DFT results

## hydrogen at an interstitial site near the junction of orthorhombic-phase Hf0.5Zr0.5O2(100) and amorphous SiO2, 0.9 Å from interface 1 in a-SiO2, bonded to 1 O for q = +1 and to 1 Si for q = -1
DFT-HSE06 results
remark: one site in one model; a metastable level; the H stays a proton, with its electrons on the stack's own atoms; this method missed its lab check
transition level above valence band of orthorhombic Hf0.5Zr0.5O2 (+1/0): 5.52 eV
transition level below conduction band of orthorhombic Hf0.5Zr0.5O2 (+1/0): 0.04 eV
transition level above valence band of amorphous SiO2 (+1/0): 6.07 eV
transition level below conduction band of amorphous SiO2 (+1/0): 1.41 eV
transition level above valence band of orthorhombic Hf0.5Zr0.5O2 (0/-1): 2.56 eV
transition level below conduction band of orthorhombic Hf0.5Zr0.5O2 (0/-1): 3.01 eV